Simulation summary

r²SCAN predicts that SnSbF6 (space group Fm-3m) has an average partial charge on tin by Bader partitioning of 2.26 e, an average partial charge on antimony by Bader partitioning of 2.35 e and an average partial charge on fluorine by Bader partitioning of -0.77 e. r²SCAN+U+rVV10 shifted to the HSE06 gap predicts that Cr3TeI6Cl (space group P3m1) has a n_∞ of 2.65, a high-frequency relative permittivity of 7.01, a real part of the complex refractive index at 589 nm of 3.51, a Δn (long-wavelength limit) of 0.148, a Δn(589 nm) of 0.331 and an absorption threshold for vertical transitions at α = 1 μm⁻¹ of 1.84 eV. r²SCAN predicts that Ca3Ga4Al4 (space group Immm) has a volume of 21 Å³ per atom. r²SCAN predicts that Zn7GaAl4 (space group P-3m1) has a ratio of absorption cross-section to particle volume for a small sphere suspended in water at wavelengths of 400 to 700 nm of 4.6 μm²/μm³ and a ratio of absorption cross-section to particle volume for a small sphere suspended in water at wavelengths of 700 to 1350 nm of 1.1 μm²/μm³. r²SCAN shifted to the HSE06 gap predicts that SrRhTeO6 (space group P312) has a refractive index at 589 nm (E ⊥ c) of 2.67 and a refractive index n_c at 589 nm of 2.04. r²SCAN gives Y10RuAl3 (space group P63/mmc) an interstitial electron count per f.u. of 0.88. r²SCAN gives CsRb6Au2O (space group P1) a magnitude of e²qQ/h at the O site of 0.458 MHz and a highest nuclear quadrupole resonance frequency of oxygen of 0.135 MHz. r²SCAN predicts that LaScIr2Ga2 (space group P-3m1) has a ratio of absorption cross-section to particle volume for a small sphere suspended in water at wavelengths of 400 to 700 nm of 18 μm²/μm³ and a ratio of absorption cross-section to particle volume for a small sphere suspended in water at wavelengths of 700 to 1350 nm of 5.4 μm²/μm³.